{"compound": "Cu2Al3", "space_group": "P-3m1, no. 164", "method": "MVS", "average DOS within approximately ±0.4 eV of the Fermi level [states/eV per atom]": 0.213}
{"compound": "Ru5Co7", "space_group": "P-6m2", "method": "GGA-PBEsol", "remark": "doubtful", "C13 [GPa]": 148.1, "C33 [GPa]": 490.0, "C44 [GPa]": 124.3, "largest local spin magnetic moment μ_spin [Bohr magnetons]": 1.684, "Poisson's ratio from the Hill-averaged bulk and shear moduli": 0.275}